Task: estimate the HSE06 result for In2GaP3 (I-4m2) (at 8 GPa).
Answer: calculated bandgap energy 2.2 eV

Q: What does optB88-vdW give for GeNi2PdPtSi (P4mm)?
A: The calculated bandgap energy is 0.0 eV.

Task: estimate the HSE06 result for SiSH2 (Cm).
Answer: calculated bandgap energy 2.8 eV

Q: What does HISS give for TaSe2 (R-3m) (+3% biaxial strain in the (0001) plane)?
A: The calculated bandgap energy is 0.0 eV.
In experiments on unstrained TaSe2 (phase not stated), the band gap is 0 eV (a metal, no gap).

Q: What does LDA give for yttrium disilicide (P6/mmm) (+2.4% shear, axes [0001] and [1-100])?
A: The calculated bandgap energy is 0.0 eV.
In experiments on unstrained YSi2 (phase not stated), the band gap is 0 eV (metallic, no gap).

Task: estimate the rVV10 result for HfS3SeZr (Pm) ([001] axis strained by +2%, remaining dimensions unchanged).
Answer: calculated bandgap energy 0.8 eV

Q: What does r2SCAN-L give for hafnium nitride (P6_3/mmc) (lattice fixed to that of NbN)?
A: The calculated bandgap energy is 0.0 eV.
In the lab, unstrained HfN (Fm-3m) shows a band gap of 0 eV (a metal, no gap).

Q: What does HSE06 give for Ag3As2FrRb2 (R-3m)?
A: The calculated bandgap energy is 1.9 eV.

Q: What does optPBE-vdW give for AgCsMgTe2 (Cmme)?
A: The calculated bandgap energy is 2.3 eV.

Q: What does HSE12s give for H4K4SSe2Te (Cm)?
A: The calculated bandgap energy is 3.7 eV.

Q: What does r2SCAN+rVV10 give for NbTeS4 (C2/m)?
A: The calculated bandgap energy is 0.0 eV.

Task: estimate the GW (G0W0@HSE06) result for GaAl4As4P (I-4m2).
Answer: calculated bandgap energy 1.9 eV